crystal & symmetry & system & functional & result \\
\hline
Ag$_{2}$Al$_{2}$Se$_{3}$S & C2 & Mn-on-Al substitution & the study of a defect (r2SCAN, against HSE06's band edges) & defect formation energy (DFE) with E$_{F}$ at the center of the band gap, under defect-favoring growth conditions 0.13 eV; ΔH$_{f}$ of the defect at E$_{F}$ = E$_{VBM}$ + E$_{g}$/2 on its energetically preferred site, in its most favorable growth limit 0.13 eV \\
PtS (platinum sulfide) & P4$_{2}$/m & Ni at an interstitial site & the study of a defect (r2SCAN, against HSE06's band edges) & defect formation energy (DFE) with E$_{F}$ at the center of the band gap, under defect-favoring growth conditions 1.24 eV; interstitial formation energy at mid-gap (elemental reference) 1.11 eV \\